DFT results

- aluminum monophosphide (F$\bar{4}$3m), under (111)[1$\bar{1}$0] shear, all other stress components relaxed: HSE06 on r²SCAN geometries (remark: the same calculation in r2SCAN missed its lab check) ideal shear strength (estimated at r2SCAN's peak strain) 8.70 GPa
- gallium sesquioxide (R$\bar{3}$c), corundum structure, (0001)[1$\bar{1}$00] shear, all other stress components relaxed: HSE06 on r²SCAN geometries (remark: the same calculation in r2SCAN missed its lab check) ideal shear strength (estimated at r2SCAN's peak strain) 8.93 GPa
- scandium trialuminide (Pm$\bar{3}$m), L12, (001)[100] shear, remaining stress components relaxed to zero: r2SCAN meta-GGA (remark: this method missed its lab check; in r2SCAN an instability sets in before the peak; the crystal gives way abruptly) ideal shear strength (first peak of the true stress) 11.5 GPa
- BeO (P63mc), wurtzite structure, in shear on (0001) along [2-1-10], other stresses relaxed: DFT (PBEsol) (remark: the same calculation in r2SCAN missed its lab check) ideal shear strength (first peak of the true stress) 25.6 GPa